First-principles data

We ran GGA-PBEsol on Mo substituting for Cu at the (101)[010] symmetric tilt grain boundary in θ-CuAl2 (one solute atom per 0.92 nm²) (remark: not checked against measurements; a lower structure of the clean boundary exists; the solute relaxes over 1 Å off that site) and found that its ΔE_seg for the lowest-energy segregation site, bulk CuAl2 substitutional reference (negative = attractive) is 0.15 eV.